Calculated properties

Within optB88-vdW//rev-vdW-DF2, the reaction RhO(CH2CHCH2)* → Rh(CH2CHCH2)* + O* on Rh(100) (remark: this method puts whole depositions too far uphill) is found to have a reaction energy with each species adsorbed separately of -0.08 eV. the elementary step CH$_3$OH(ad) → CH$_2$OH(ad) + H(ad) on acac-modified Ir(211) (ligand density 1.6 nm⁻²) (1.82 nm² cell, acac: acetylacetonate) was studied in RPBE//rev-vdW-DF2 (remark: not checked against measurements; the layer has a lower arrangement that the search missed; the search may have missed a lower arrangement of the layer), where its reaction energy with each species adsorbed separately equals -0.53 eV.